Simulation summary

[rev-vdW-DF2//r2SCAN+rVV10] clean Si(001)-2×1, reaction C2H4(g) → C2H4* (addition to dangling bonds; one C atom bonds to each site) at the two atoms of one dimer (bare Si and bare Si), 2.36 nm² cell (remark: r2SCAN+rVV10 missed its lab check on barriers): activation barrier relative to the adsorbed state = 0.09 eV, relative energy of the transition state (zero = separated reactants) = -0.66 eV, reverse activation barrier E_a(rev) = 1.41 eV
[rev-vdW-DF2//r2SCAN+rVV10] amorphous SiO2 with 4.1 OH per nm², reaction O-H* + Ru(EtCp)(dmpd) → O-Ru(EtCp)* + Hdmpd (Ru(EtCp)(dmpd) = (2,4-dimethylpentadienyl)(ethylcyclopentadienyl)ruthenium), 1.45 nm² cell (remark: r2SCAN+rVV10 missed its lab check on barriers; an approximate top, which may be no true saddle; one patch of a glass that a learned potential made; the slab has a lower form): activation energy from the adsorbed state = 0.62 eV, ΔE_TS (vs. separated reactants) = -0.50 eV